Compound; Space group; Functional; Percent change in lattice parameter a per 1% change in volume; Δc/c_0 in percent at a ΔV/V_0 of 1%
TlNi2S2; I4/mmm, tetragonal; r2SCAN meta-GGA; 0.30; 0.40
YAg2; I4/mmm, tetragonal; r2SCAN meta-GGA; 0.38; 0.24